At the SCAN level, ordered Sn0.5Ge0.5 [P63mc] (+2.4% (11-20) biaxial strain) shows a lowest q = 0 optical phonon frequency ν_opt (minus sign if imaginary) of 39.88 cm⁻¹.
At the PBEsol level, zinc-blende GeC [F-43m] (-2% biaxial strain in the (001) plane) shows a lowest q = 0 optical phonon frequency ν_opt (minus sign if imaginary) of 677.5 cm⁻¹, a mean electronic dielectric constant ε_∞ of 7.803, a directionally averaged long-wavelength refractive index of 2.793 and a double refraction (n_e − n_o) of 0.053.
According to SevenNet-0 (machine-learned potential), Ag4CTe6O [P-62m] has a lowest q = 0 optical phonon frequency ν_opt (minus sign if imaginary) of -266.0 cm⁻¹.
According to PBE+D3(BJ), zinc-blende CuCl (-1.5% (110) biaxial strain) has a lowest q = 0 optical phonon frequency ν_opt (minus sign if imaginary) of 161.1 cm⁻¹.
According to PBEsol, AuAgTe4 [P2/c] (+1.5% strain along the [010] axis, no transverse cell relaxation) has a lowest q = 0 optical phonon frequency ν_opt (minus sign if imaginary) of 46.61 cm⁻¹.
At the MACE-MPA-0 (machine-learned potential) level, ordered Hg0.25Zn0.75S0.5Se0.5 [Cm] shows a lowest q = 0 optical phonon frequency ν_opt (minus sign if imaginary) of 21.06 cm⁻¹.
According to PBEsol, ordered In0.5Ga0.5Se [P4/mmm] has a lowest q = 0 optical phonon frequency ν_opt (minus sign if imaginary) of 52.22 cm⁻¹.
At the SevenNet-l3i5 (machine-learned potential) level, Cs2NaFeF6 [Fm-3m] shows a lowest q = 0 optical phonon frequency ν_opt (minus sign if imaginary) of 73.82 cm⁻¹.
According to GFN1-xTB (tight binding), GaAs ([110]–[001] shear strain: +6.75%) has a lowest q = 0 optical phonon frequency ν_opt (minus sign if imaginary) of 199.6 cm⁻¹.
According to r²SCAN+rVV10, NbS2 [P63/mmc] has a lowest q = 0 optical phonon frequency ν_opt (minus sign if imaginary) of 33.06 cm⁻¹.
According to PBEsol, NaAgCl2 [P4/mmm] (+1.6% (110) biaxial strain) has a lowest q = 0 optical phonon frequency ν_opt (minus sign if imaginary) of 48.66 cm⁻¹, a mean electronic dielectric constant ε_∞ of 3.956 and a directionally averaged long-wavelength refractive index of 1.989.
According to MACE-MPA-0 (machine-learned potential), Ni3Cu3Sn2 [Amm2] has a lowest q = 0 optical phonon frequency ν_opt (minus sign if imaginary) of 82.77 cm⁻¹.
According to MACE-MPA-0 (machine-learned potential), ordered Mg0.25Zn0.5Hg0.25Se [Pmm2] has a lowest q = 0 optical phonon frequency ν_opt (minus sign if imaginary) of 29.48 cm⁻¹.
At the PET-OMat-S (machine-learned potential) level, Na2F [P-3m1] shows a lowest q = 0 optical phonon frequency ν_opt (minus sign if imaginary) of 111.9 cm⁻¹.
At the PBE level, CrSi2 [Fm-3m] shows a lowest q = 0 optical phonon frequency ν_opt (minus sign if imaginary) of 254.8 cm⁻¹.
According to PET-OMat-S (machine-learned potential), RuCuAl12 [Amm2] (P = 10 GPa) has a lowest q = 0 optical phonon frequency ν_opt (minus sign if imaginary) of -25.28 cm⁻¹.